DFT results

| formula | space group | case | theory | result | measured |
|---|---|---|---|---|---|
| RbLiBeF4 | P3 | - | r²SCAN | density 3.15 g/cm³; decomposition energy ΔEd (compound minus competing phases) 57 meV per atom; cohesive energy per atom 4.65 eV per atom | - |
| PBr2Cl | P212121 | - | r2SCAN+D4 | density 3.01 g/cm³; decomposition energy ΔEd (compound minus competing phases) 5 meV per atom | - |
| L12 TaRh3 | - | - | PBE | density 13.80 g/cm³; decomposition energy ΔEd (compound minus competing phases) -177 meV per atom; cohesive energy per atom 6.94 eV per atom; density of states at the Fermi energy 0.52 per eV per atom | - |
| AlPO3 | R-3 | - | r2SCAN+rVV10 | density 3.07 g/cm³; decomposition energy ΔEd (compound minus competing phases) 270 meV per atom; cohesive energy per atom 5.65 eV per atom | - |
| CsVMoBr6 | P3m1 | - | r2SCAN+U | density 3.84 g/cm³ | - |
| CdVF4 | P2/c | - | r²SCAN | density 4.90 g/cm³; decomposition energy ΔEd (compound minus competing phases) 80 meV per atom; cohesive energy per atom 4.28 eV per atom | - |
| CaPbSiO5 | C2/c | - | PBE | density 5.45 g/cm³; decomposition energy ΔEd (compound minus competing phases) 36 meV per atom; cohesive energy per atom 5.28 eV per atom | - |
| V2PO4F | Cc | - | r²SCAN | density 3.74 g/cm³; cohesive energy per atom 5.44 eV per atom | - |
| SiBCP | R3m | - | PBE | density 2.99 g/cm³; decomposition energy ΔEd (compound minus competing phases) 100 meV per atom; cohesive energy per atom 5.75 eV per atom | - |
| Cs2KMnF6 | I4/mmm | - | r2SCAN+rVV10 | density 4.37 g/cm³; decomposition energy ΔEd (compound minus competing phases) -38 meV per atom; cohesive energy per atom 4.22 eV per atom | density = 4.24 g/cm³ (powder, pycnometry) |
| Sr2Co2O5 | Ima2 | - | r2SCAN+U | density 5.24 g/cm³; decomposition energy ΔEd (compound minus competing phases) 28 meV per atom; density of states at the Fermi energy 0.31 per eV per atom | - |
| TiMn2Si6 | C222 | no spin | r²SCAN | density 5.00 g/cm³; cohesive energy per atom 4.59 eV per atom | - |
| LiFeScS3 | R3c | - | r2SCAN+rVV10 | density 3.39 g/cm³; decomposition energy ΔEd (compound minus competing phases) 71 meV per atom; cohesive energy per atom 4.80 eV per atom | - |
| βII-lithium cobalt silicate | - | - | r²SCAN | density 3.39 g/cm³; decomposition energy ΔEd (compound minus competing phases) 4 meV per atom; cohesive energy per atom 5.33 eV per atom | - |
| KMnIn2Cl5 | P4/mmm | - | r2SCAN+rVV10 | density 3.22 g/cm³; decomposition energy ΔEd (compound minus competing phases) 71 meV per atom; cohesive energy per atom 3.27 eV per atom | - |
| CoMnS2 | Pmc21 | - | r2SCAN+rVV10 | density 3.82 g/cm³; cohesive energy per atom 4.42 eV per atom | - |
| RbLiSi2O5 | Cc | - | r²SCAN | density 2.47 g/cm³; decomposition energy ΔEd (compound minus competing phases) 41 meV per atom; cohesive energy per atom 5.64 eV per atom | - |
| RbMnBr3 | P63/mmc | - | r2SCAN+U+rVV10 | density 4.10 g/cm³; decomposition energy ΔEd (compound minus competing phases) -15 meV per atom | density = 3.98 g/cm³ (CsNiCl3 type, 298 K, pycnometry) |
| BaZn2Sb2 | I4/mmm | - | r2SCAN+rVV10 | density 6.26 g/cm³; decomposition energy ΔEd (compound minus competing phases) 55 meV per atom; cohesive energy per atom 2.85 eV per atom; density of states at the Fermi energy 0.06 per eV per atom | - |
| NaCuMnO4 | C2/m | - | r2SCAN+U | density 4.30 g/cm³ | - |
| MgAl2Se4 | R-3m | - | PBE | density 3.52 g/cm³; cohesive energy per atom 3.66 eV per atom | - |
| Rb2Be2PtSe4 | Cmc21 | no spin | r2SCAN+rVV10 | density 5.39 g/cm³; cohesive energy per atom 3.92 eV per atom | - |
| CsCr2OF5 | I41md | - | PBE | density 4.21 g/cm³; decomposition energy ΔEd (compound minus competing phases) 33 meV per atom; cohesive energy per atom 4.56 eV per atom | - |
| LuAgTe2 | P3m1 | - | r2SCAN+rVV10 | density 7.36 g/cm³; decomposition energy ΔEd (compound minus competing phases) 40 meV per atom; cohesive energy per atom 4.15 eV per atom | density = 8.06 g/cm³ (trigonal, CuScS2 type, X-ray) |
| NaLi2SrH6 | Fm-3m | - | r²SCAN | density 2.09 g/cm³; cohesive energy per atom 2.26 eV per atom; density of states at the Fermi energy 0.206 per eV per atom | - |
| La8I7 | P-6m2 | - | r²SCAN | density 6.29 g/cm³; cohesive energy per atom 3.78 eV per atom | - |
| La2Ni2O5 | Imm2 | - | r2SCAN+U | density 6.48 g/cm³; decomposition energy ΔEd (compound minus competing phases) 172 meV per atom | - |
| LaNiO2 | P4/mmm | - | r²SCAN | density 7.26 g/cm³; decomposition energy ΔEd (compound minus competing phases) 145 meV per atom; cohesive energy per atom 6.02 eV per atom; density of states at the Fermi energy 0.10 per eV per atom | - |
| EuMg2As2 | P-3m1 | - | r²SCAN | density 4.80 g/cm³; decomposition energy ΔEd (compound minus competing phases) -131 meV per atom; cohesive energy per atom 3.42 eV per atom; density of states at the Fermi energy 0.09 per eV per atom | - |
| InPaF6 | R-3 | - | r²SCAN | density 5.54 g/cm³; decomposition energy ΔEd (compound minus competing phases) 70 meV per atom; cohesive energy per atom 5.23 eV per atom | - |
| Li3AuC4 | C2/m | - | r²SCAN | density 3.93 g/cm³; decomposition energy ΔEd (compound minus competing phases) 298 meV per atom; cohesive energy per atom 4.73 eV per atom | - |
| RbAgO2 | Cmcm | - | r²SCAN | density 4.41 g/cm³; decomposition energy ΔEd (compound minus competing phases) -38 meV per atom; cohesive energy per atom 3.08 eV per atom | - |